PBEsol gives CrRh2 (space group P-62m) an electronic density of states near the Fermi level (within about 0.2 eV) of 1.125 states/eV per atom, a Voigt–Reuss–Hill shear modulus of 133.5 GPa, a VRH Young's modulus of 347.3 GPa, an elastic modulus C11 of 496.7 GPa, an elastic modulus C12 of 214.3 GPa and an elastic modulus C13 of 181.1 GPa.
SCAN0 predicts that Ge6SSe4Te (space group P1) (remark: doubtful) has a calculated largest energy gap near the Fermi level of 1.034 eV and a calculated electronic gap between occupied and empty levels of 1.034 eV.
PBEsol predicts that the (100) La5PSe4 surface (space group I4/mmm) (8.5 Å film) has a calculated energy band gap of 0.00 eV.
r2SCAN gives the (001) LaMg2Y2 surface (space group Cmcm) (8.2 Å film) a mean nearest-neighbour (NN) spacing of 3.293 Å, an extent of the slab's atomic coordinates along the surface normal of 5.644 Å and a minimum atomic pair distance r_min of 3.190 Å.
PBEsol+DMFT gives the (101) Ga3Ni2Ru surface (space group P4/mmm) (8.4 Å film) a largest paramagnetic-state d-shell local moment at long times of 0.158 Bohr magnetons, a maximum instantaneous local moment of a d shell of 1.469 Bohr magnetons and an effective mass enhancement of 1.275.
HSE06 predicts that the (11-20) facet of IrO3 (iridium trioxide) (space group R-3c) (7.2 Å film) has a calculated energy band gap of 0.00 eV.
mBEEF gives the point defect Cr(Bi) in R-phase BFO (1 in 8) (remark: doubtful: it includes the strain energy of another functional's geometry) a substitutional energy of -1.49 eV.
r²SCAN+SOC predicts that Bi substituting for S (site 3 of 4) in HfZr2TaS8 (space group C2/m) (1 in 16) has an electronic density of states near the Fermi level (within about 0.4 eV) of 0.369 states/eV per atom.
EAM (force field) predicts that the (111) bcc sodium surface (19.3 Å film) has a surface energy per unit area of 0.17 J m-2. Experimentally, Na (bcc, Im-3m) has a mean surface energy of 0.273 J/m² (polycrystal, ultrasonic measurement).
r²SCAN+D3(BJ) gives a neutral P vacancy (site 1 of 7) in In3GaAl3P7 (space group Cm) (42-atom cell) a maximum spin magnetic moment on a single atom of 0.100 Bohr magnetons.
r2SCAN predicts that a neutral S vacancy in SnGe2STe2 (space group P3m1) (24-atom cell) has a total spin magnetic moment of the cell of 0.003 Bohr magnetons and a maximum spin magnetic moment on a single atom of 0.000 Bohr magnetons.
WC gives the point defect Lu(Hf) in Ba3Hf2O7 (space group I4/mmm) (1 in 4) (remark: doubtful: the moment doesn't fit the electron count, so bands are partly filled on this k-mesh) a total spin magnetic moment of the cell of 0.557 Bohr magnetons and a maximum spin magnetic moment on a single atom of 0.089 Bohr magnetons.